Computed values

r²SCAN gives Te on Sb's site at the Sb core of the 30° Shockley partial in GaSb (space group F-43m) (Burgers vector 1/6⟨112⟩, line along ⟨110⟩, glide plane (111), core structure: glide set, with its core atoms paired along the line, one defect per 17.3 Å of line) a d_NN(Te), bulk, q = +1 of 2.76 Å and a Löwdin atomic charge on Te in the bulk (q = +1) of 0.28 e.